* Ir(111) surface with a 1/4 ML (2×2) oxygen overlayer in fcc hollow sites, S atom (bonded to 4 F, and to Ir of the surface) of intact adsorbed SF4, coverage 0.98 per nm²: r2SCAN ΔSCF on r2SCAN+rVV10 geometries (remark: not checked against measurements; at best metastable, as a reacted form is lower) S 2p3/2 BE shift from S with 4 bonded F neighbors in SF4 vapor (WF of the adsorbate-free surface added) -3.29 eV, sulfur 2p3/2 chemical shift (initial-state part, relative to sulfur bonded to 4 F in SF4 vapour, after adding the work function of the surface without adsorbates) 0.95 eV, final-state (FS) term of the S 2p3/2 CLS (ref. S bound to 4 F in SF4 gas, adsorbate-free surface WF added) -4.24 eV